Computed values

a-In-Hf-Zn-O (In:Hf:Zn = 3:1:2) containing an H_i defect by HISS (remark: a learned potential made the glass; not checked against measurements) -> between-sample standard deviation of the +1/-1 thermodynamic transition level, with each charge state at its energetically most favorable site and the -1 state restricted to the hydride 0.16 eV
an O vacancy in amorphous In-Ga-Zn oxide (In:Ga:Zn = 2:1:1) by HSE06 (remark: a learned potential made the glass; not checked against measurements; the RPA puts such levels lower in energy) -> sample-to-sample standard deviation of the +2/0 charge-state transition level, between the ground-state sites of each charge 0.16 eV
an O vacancy in amorphous In-Ga-Zn oxide (In:Ga:Zn = 3:2:1) by DD-PBE0 (remark: a learned potential made the glass; not checked against measurements) -> sample-to-sample standard deviation of the +2/0 charge-state transition level, between the ground-state sites of each charge 0.21 eV
H_i in a-In-Ge-O (In:Ge = 5:1) by r²SCAN (remark: a learned potential made the glass; not checked against measurements; the RPA puts such levels lower in energy) -> between-sample standard deviation of the +1/-1 thermodynamic transition level, with each charge state at its energetically most favorable site and the -1 state restricted to the hydride 0.12 eV